Calculated properties

crystal; functional; remark; log10(k∞/s⁻¹) at 200 °C; log10(k∞/s⁻¹) at 300 °C; log10(k∞/s⁻¹) at 400 °C
gas-phase reaction AlH2(NEt2) → AlH2(NHEt) + C2H4; transition-state theory on ωB97M(2)//PBE0-D3(BJ); not checked against measurements; -21.4; -15.2; -10.9
gas-phase reaction HfCl3(NHtBu) → HfCl3(NH2) + Me2C=CH2; transition-state theory on PBE0-D3(BJ); not checked against measurements; -14.9; -9.8; -6.2
gas-phase reaction Ge(vinyl)Cl3 → GeHCl3 + C2H2; transition-state theory on PBE0-D3(BJ); not checked against measurements; -30.9; -23.2; -17.7
gas-phase reaction HfCl3(NHEt) → HfCl3(NH2) + C2H4; transition-state theory on CCSD(T)//PBE0-D3(BJ); not checked against measurements; -21.0; -14.9; -10.6